Calculated properties

W2S3Se, atomically thin sheet, +1% in-plane biaxial strain
functional: LDA
me*: 0.27 m_e

cadmium metavanadate (CdV2O6) in No. 12, at the lattice parameters of ZnV2O6
functional: PBE
me*: 5.65 m_e

plumbous bromide (PbBr2), atomically thin sheet
functional: PBE
me*: 0.35 m_e

AlGe2TaO6 in No. 225
functional: r2SCAN+rVV10
me*: 0.29 m_e